{"formula": "a-InGaZnO (In:Ga:Zn = 4:1:1)", "case": "O atom (bonded to 4 In; 3.37 Å from the defect) at an O vacancy (charge 0; the missing O was bonded to 3 In and 1 Zn; nearest metals Zn at 1.9 Å, In at 2.0 Å, In at 2.1 Å, In at 2.3 Å and In at 3.7 Å)", "xc": "LAK on r2SCAN geometries", "remark": "such values missed their lab check; a learned potential made the glass; it may ionize in a larger cell", "quadrupole coupling C_Q of ¹⁷O [MHz]": -2.80}
{"formula": "a-InGaZnO4 (cooling rate 3 K/ps)", "case": "O atom (bonded to 2 In, 1 Ga and 1 Zn; 3.47 Å from the defect) at interstitial H (charge +1; as a hydroxyl; nearest metals Zn at 2.5 Å, Zn at 2.6 Å, In at 2.7 Å, Zn at 2.9 Å and Zn at 3.0 Å)", "xc": "LAK on r2SCAN geometries", "remark": "such values missed their lab check; a learned potential made the glass", "quadrupole coupling C_Q of ¹⁷O [MHz]": -2.15}
{"formula": "a-InGaZnO (In:Ga:Zn = 2:1:2)", "case": "O atom (bonded to 2 Ga and 1 Zn at 1.79 to 1.99 Å), defect-free, quenched sample 4", "xc": "r2SCAN with semicore states", "remark": "such values missed their lab check; a learned potential made the glass", "quadrupole coupling C_Q of ¹⁷O [MHz]": -4.55}
{"formula": "a-InGaZnO (In:Ga:Zn = 1:3:2)", "case": "O atom (neighbours Ga at 1.87 Å (which has 4 O), Ga at 1.92 Å (3 O), In at 2.09 Å (5 O); 2.3 Å from the defect) at an O vacancy (charge 0; the missing O was bonded to 1 In, 1 Ga and 1 Zn; nearest metals Ga at 1.4 Å, Zn at 1.6 Å, In at 2.4 Å, Ga at 3.1 Å and In at 3.4 Å)", "xc": "DFT-r2SCAN", "remark": "such values missed their lab check; a learned potential made the glass", "quadrupole coupling C_Q of ¹⁷O [MHz]": 6.15, "field-gradient asymmetry η": 0.19}
{"formula": "amorphous oxide of Ga and Zn in the atomic ratio 1:5", "case": "O atom (bonded to 4 Zn; 2.85 Å from the defect) at interstitial H (charge +1; as a hydroxyl; nearest metals Ga at 2.3 Å, Zn at 2.6 Å, Ga at 2.7 Å, Zn at 2.9 Å and Zn at 3.1 Å)", "xc": "LAK on r2SCAN geometries", "remark": "such values missed their lab check; a learned potential made the glass; the sign means little, as η is near 1", "quadrupole coupling C_Q of ¹⁷O [MHz]": 1.73}
{"formula": "amorphous In-Ga-Zn oxide (In:Ga:Zn = 3:1:1)", "case": "O atom (bonded to 3 In and 1 Ga; 3.27 Å from the defect) at interstitial H (charge -1; as H on metal; nearest metals Zn at 1.7 Å, In at 1.9 Å, Zn at 2.5 Å, Ga at 3.0 Å and In at 3.1 Å)", "xc": "DFT-r2SCAN", "remark": "such values missed their lab check; a learned potential made the glass; usually not the lowest form at this charge; the sign means little, as η is near 1", "quadrupole coupling C_Q of ¹⁷O [MHz]": -2.55, "field-gradient asymmetry η": 0.90}
{"formula": "amorphous In-Ga-Zn oxide (In:Ga:Zn = 1:3:6)", "case": "O atom (bonded to 1 In, 1 Ga and 1 Zn; 3.97 Å from the defect) at interstitial H (charge -1; as a hydroxyl; nearest metals Zn at 2.5 Å, Zn at 2.6 Å, In at 2.7 Å, Ga at 3.0 Å and Zn at 3.0 Å)", "xc": "HSE06 on r2SCAN geometries", "remark": "such values missed their lab check; a learned potential made the glass; it may ionize in a larger cell; metals trap two of the electrons, and in HSE06 such forms are almost never as stable as charge +1; includes a lasting rearrangement of the glass", "quadrupole coupling C_Q of ¹⁷O [MHz]": 5.65}
{"formula": "amorphous oxide of In and Zn in the atomic ratio 1:3", "case": "O atom (bonded to 4 Zn; 3.98 Å from the defect) at an O vacancy (charge +2; the missing O was bonded to 1 In and 4 Zn; nearest metals Zn at 2.0 Å, Zn at 2.0 Å, In at 2.3 Å, Zn at 2.8 Å and Zn at 2.9 Å)", "xc": "DFT-r2SCAN", "remark": "such values missed their lab check; a learned potential made the glass", "quadrupole coupling C_Q of ¹⁷O [MHz]": -3.76, "field-gradient asymmetry η": 0.22}